Computed values

When Ni2ZnIn (Fm-3m) is calculated with r²SCAN, the elastic tensor component C<sub>11</sub> is 160 GPa, the elastic tensor component C<sub>12</sub> is 146 GPa and the elastic tensor component C<sub>44</sub> is 78.1 GPa.
When YbCuGa<sub>3</sub> (No. 12) is calculated with r²SCAN, the elastic tensor component C<sub>46</sub> is -0.1 GPa.
We ran r²SCAN on Ba<sub>3</sub>Ag<sub>3</sub>In (No. 63) and found that its elastic tensor component C<sub>44</sub> is 12.6 GPa, its elastic tensor component C<sub>55</sub> is 12.5 GPa and its elastic tensor component C<sub>66</sub> is 12.2 GPa.
When Ca<sub>6</sub>AgIn<sub>2</sub> (No. 136) is calculated with r²SCAN, the elastic tensor component C<sub>11</sub> is 51.3 GPa, the elastic tensor component C<sub>12</sub> is 19.3 GPa, the elastic tensor component C<sub>13</sub> is 16.4 GPa, the elastic tensor component C<sub>33</sub> is 63.8 GPa, the elastic tensor component C<sub>44</sub> is 24.3 GPa and the elastic tensor component C<sub>66</sub> is 18.1 GPa.
We ran r²SCAN on V<sub>4</sub>Mo<sub>5</sub>Cr (No. 123) and found that its elastic tensor component C<sub>11</sub> is 425 GPa, its elastic tensor component C<sub>12</sub> is 158 GPa, its elastic tensor component C<sub>13</sub> is 155 GPa, its elastic tensor component C<sub>33</sub> is 420 GPa, its elastic tensor component C<sub>44</sub> is 55.0 GPa and its elastic tensor component C<sub>66</sub> is 59.8 GPa.
We ran r²SCAN on Ni10Sn5P3 (P-1) and found that its elastic tensor component C<sub>44</sub> is 61.4 GPa, its elastic tensor component C<sub>55</sub> is 64.8 GPa, its elastic tensor component C<sub>66</sub> is 57.7 GPa, its elastic tensor component C<sub>14</sub> is 8.1 GPa, its elastic tensor component C<sub>15</sub> is 4.2 GPa and its elastic tensor component C<sub>16</sub> is -9.4 GPa.
When C<sub>11</sub>H<sub>13</sub>CuN<sub>5</sub>O<sub>4</sub> (No. 2) is calculated with r2SCAN+rVV10, the elastic tensor component C<sub>24</sub> is -6.1 GPa, the elastic tensor component C<sub>25</sub> is -3.0 GPa, the elastic tensor component C<sub>26</sub> is 2.0 GPa, the elastic tensor component C<sub>34</sub> is -2.8 GPa, the elastic tensor component C<sub>35</sub> is 3.4 GPa and the elastic tensor component C<sub>36</sub> is -2.9 GPa.
We ran r²SCAN on Sr<sub>5</sub>InAl<sub>8</sub> (No. 166) and found that its elastic tensor component C<sub>11</sub> is 91.1 GPa, its elastic tensor component C<sub>12</sub> is 22.4 GPa, its elastic tensor component C<sub>13</sub> is 22.5 GPa, its elastic tensor component C<sub>33</sub> is 88.8 GPa, its elastic tensor component C<sub>44</sub> is 31.0 GPa and its elastic tensor component C<sub>14</sub> is 7.5 GPa.
We ran r²SCAN on Y<sub>4</sub>Ni<sub>3</sub>C<sub>5</sub> (No. 12) and found that its elastic tensor component C<sub>11</sub> is 241 GPa, its elastic tensor component C<sub>12</sub> is 48.3 GPa, its elastic tensor component C<sub>13</sub> is 113 GPa, its elastic tensor component C<sub>22</sub> is 238 GPa, its elastic tensor component C<sub>23</sub> is 52.6 GPa and its elastic tensor component C<sub>33</sub> is 170 GPa.
We ran r²SCAN on LaPt2Al4Si (P4/nmm) and found that its elastic tensor component C<sub>11</sub> is 182 GPa, its elastic tensor component C<sub>12</sub> is 88.0 GPa, its elastic tensor component C<sub>13</sub> is 86.8 GPa, its elastic tensor component C<sub>33</sub> is 202 GPa, its elastic tensor component C<sub>44</sub> is 66.9 GPa and its elastic tensor component C<sub>66</sub> is 68.7 GPa.
When RbB<sub>3</sub>O<sub>5</sub> (No. 19) is calculated with r²SCAN, the elastic tensor component C<sub>44</sub> is 39.8 GPa, the elastic tensor component C<sub>55</sub> is 24.6 GPa and the elastic tensor component C<sub>66</sub> is 16.9 GPa.
When SeS (No. 1) is calculated with r2SCAN+rVV10, the elastic tensor component C<sub>45</sub> is -0.8 GPa, the elastic tensor component C<sub>46</sub> is -0.8 GPa and the elastic tensor component C<sub>56</sub> is 7.3 GPa.
When LaCoB5O10 (P21/c) is calculated with r2SCAN+U, the elastic tensor component C<sub>11</sub> is 220 GPa, the elastic tensor component C<sub>12</sub> is 105 GPa, the elastic tensor component C<sub>13</sub> is 135 GPa, the elastic tensor component C<sub>22</sub> is 277 GPa, the elastic tensor component C<sub>23</sub> is 118 GPa and the elastic tensor component C<sub>33</sub> is 251 GPa.
When Ba2CaBi2 (P-3m1) is calculated with r2SCAN+rVV10, the elastic tensor component C<sub>11</sub> is 40.6 GPa, the elastic tensor component C<sub>12</sub> is 27.5 GPa, the elastic tensor component C<sub>13</sub> is 16.5 GPa, the elastic tensor component C<sub>33</sub> is 46.1 GPa, the elastic tensor component C<sub>44</sub> is 14.4 GPa and the elastic tensor component C<sub>14</sub> is -6.0 GPa.
When C<sub>10</sub>H<sub>10</sub>N<sub>4</sub>O (No. 9) is calculated with r2SCAN+rVV10, the elastic tensor component C<sub>11</sub> is 16.1 GPa, the elastic tensor component C<sub>12</sub> is 12.0 GPa, the elastic tensor component C<sub>13</sub> is 14.3 GPa, the elastic tensor component C<sub>22</sub> is 18.2 GPa, the elastic tensor component C<sub>23</sub> is 10.0 GPa and the elastic tensor component C<sub>33</sub> is 28.5 GPa.
We ran r²SCAN on Nb<sub>2</sub>Mo (No. 139) and found that its elastic tensor component C<sub>11</sub> is 353 GPa, its elastic tensor component C<sub>12</sub> is 135 GPa, its elastic tensor component C<sub>13</sub> is 137 GPa, its elastic tensor component C<sub>33</sub> is 310 GPa, its elastic tensor component C<sub>44</sub> is 32.4 GPa and its elastic tensor component C<sub>66</sub> is 38.5 GPa.